Computed values

DFT-LDA predicts that Ti3ZnIn2 in P4/mmm has an electronic density of states near the Fermi level (within about 0.4 eV) of 0.981 states/eV per atom.

hybrid DFT (HSE06) predicts that AlBNP in Pmc21 has a computed Eg (direct) of 1.924 eV.